At the PET-OMat-S (machine-learned potential) level, Cd1 Hg1 S4 Zn2 (Ama2) shows a B0 of 59 GPa.

According to PET-OMat-S (machine-learned potential), Fe7RhNi2 (P3m1) has an arithmetic mean of the Voigt and Reuss shear moduli of 106.1 GPa, a VRH-averaged elastic modulus E of 245.2 GPa, a second-order elastic constant C11 of 279.2 GPa, a second-order elastic constant C12 of 55.86 GPa, a second-order elastic constant C13 of 25.58 GPa and a second-order elastic constant C33 of 296.2 GPa.